Computed values

## WGeSi in C2/m, +2.4% biaxial strain in the (010) plane
PET-OMAD-S (machine-learned potential) results
elastic strain energy: 20.82 meV per atom
average in-plane stress (σxx + σyy)/2 (tensile > 0): 9.392 GPa

## Mo₂WS₉ in P3̄m1, no. 164
r²SCAN results
E_f: -0.06 eV atom⁻¹

## PtNiAl₃ in P3m1, no. 156, +3% (0001) biaxial strain
GGA-PBE results
strain along the (0001) plane normal: -1.290 %

## SiWO₅ in Pm, no. 6, (001) in-plane biaxial strain of +1.5%, no out-of-plane cell relaxation
GLLB-SC results
remark: doubtful
average electron effective mass: 1.51 m_0

## MnTaPSb in P3m1, no. 156, P = 2 GPa
GGA-PBEsol results
unit-cell parameter a: 3.314 angstrom
c: 6.752 angstrom
crystal density: 10.04 g/cm^3
average nearest-neighbor distance ⟨dNN⟩: 2.423 angstrom
average distance from the Ta site to its 3 nearest neighbors: 2.492 angstrom

## ordered Hf₀.₅Zr₀.₅NbO₄ in P4̄m2, no. 115, -1.5% (001) biaxial strain
GGA-PBE results
strain along the (001) plane normal: 0.850 %

## MnBi in P63/mmc, -1.5% biaxial strain in the (11-20) plane
PET-OMat-S (machine-learned potential) results
mean atomic volume: 22.8 Å^3/atom

## L12 trinickel silicide, P = 10 GPa
CHGNet 0.3.0 (machine-learned potential) results
mean atomic volume: 10.2 Å^3/atom

## AlB2-type zirconium diboride
TPSS results
mean density of states in a window of roughly ±0.2 eV centred on EF: 0.105 states/eV per atom

## Ga₂AlAs₃ in Cm, no. 8
AM05 results
mean atomic volume: 23.3 Å^3/atom

## WMoO₅ in I4mm, no. 107
CHGNet 0.3.0 (machine-learned potential) results
mean atomic volume: 18.5 Å^3/atom

## PbAl₂ZrO₆ in R32, no. 155
GGA-PBEsol results
calculated minimum direct band gap: 2.742 eV

## ordered Nb₀.₅Ta₀.₅Si in Immm, no. 71
GGA-PBE results
remark: doubtful: it includes the strain energy of another functional's geometry
E_f: -0.27 eV atom⁻¹

## zinc metatitanate (ZnTiO₃) in Pm3̄m, no. 221, P = 8 GPa
GGA-PBE results
remark: doubtful
mean density of states in a window of roughly ±0.2 eV centred on EF: 0.069 states/eV per atom

## ordered Si₀.₅Ge₀.₂₅Sn₀.₂₅ in Pmm2, no. 25, -0.8% (001) biaxial strain
PBE0 results
remark: doubtful: the step to a band edge, which was taken from another method's bands, may not hold here
calculated minimum direct band gap: 1.553 eV

## ordered Ta₀.₇₅Nb₀.₂₅N in C2/m, no. 12
GGA-PBEsol results
mean density of states in a window of roughly ±0.4 eV centred on EF: 0.172 states/eV per atom
energy difference ΔE with respect to the Imm2 ordered configuration: -0.546 meV per atom